Computed values

| Formula | Symmetry | Method | Remark | ΔH_mix relative to TlInClBr (P4mm) and TlInIBr (P4mm) [meV/atom] |
|---|---|---|---|---|
| tetragonal Br4Cl3IIn4Tl4 | I4mm, tetragonal | DFT-PBE | doubtful: the cell and its end members may not have kept one structure | 5.102 |